Lu (space group P63/mmc), +2% uniaxial strain along [0001], other dimensions held by DFT (r2SCAN) -> resistivity at 300 K 59.0 μΩ cm [lab value: unstrained Lu (P63/mmc): resistivity 59 μΩ cm (298 K)]
HfN$_4$Nb$_3$ (space group #187) by PET-MAD-S 1.6 (machine-learned potential) -> elastic constant C44 169.5 GPa, Poisson's ratio (Hill average) 0.205, longitudinal speed of sound in a polycrystal 7.075 km/s, transverse speed of sound in a polycrystal 4.310 km/s, elastic Debye temperature 639.7 K